We ran rVV10 on InB2N3 (space group P63/m) and found that its harmonic mean of the directional hole effective masses is 1.768 m_0, its elastic stiffness c11 is 572.2 GPa, its elastic stiffness c12 is 238.7 GPa, its elastic stiffness c13 is 3.30 GPa and its elastic stiffness c33 is 40.19 GPa. When Mo2WAl (space group P4/mmm) is calculated with PET-MAD-S 1.6 (machine-learned potential), the lowest ω_opt(Γ) (< 0 if imaginary) is 140.5 cm-1.